Computed values

At the r²SCAN level, ZnVO3F (P21/m) shows an RMS atomic displacement (Zn, a axis, 298 K) of 0.118 angstrom, an rms vibrational amplitude of Zn in the b direction at 298 K of 0.097 angstrom, a u_rms of Zn along c at 298 K of 0.075 angstrom, an RMS atomic displacement (V, a axis, 298 K) of 0.069 angstrom, an rms vibrational amplitude of V in the b direction at 298 K of 0.060 angstrom and a u_rms of V along c at 298 K of 0.070 angstrom.

According to r²SCAN, the 193Ir nuclear gamma resonance (NGR) spectrum of Ir2Y3Ge4 (C2/m, No. 12) has a quadrupole splitting (QS) at the Ir site of 2.17 mm/s, a principal component of the electric field gradient at the iridium site of 13.4 ×10²¹ V/m² and an electric field gradient asymmetry η at the iridium nucleus of 0.55.